Task: estimate the r²SCAN+rVV10 result for BaInAs (space group P3m1).
Answer: total-energy difference E(nonpolar reference) − E(polar) 111 meV/atom

Q: What does r²SCAN+rVV10 give for Hg2BeTe3 (space group Cmc21, orthorhombic)?
A: The total-energy difference E(nonpolar reference) − E(polar) is 202 meV/atom.

Task: estimate the r²SCAN+rVV10 result for HgCdTe2 (space group Pmn21, orthorhombic).
Answer: total-energy difference E(nonpolar reference) − E(polar) 145 meV/atom

Task: estimate the r²SCAN result for rubidium chlorate (space group R3m, rhombohedral).
Answer: total-energy difference E(nonpolar reference) − E(polar) 1108 meV/atom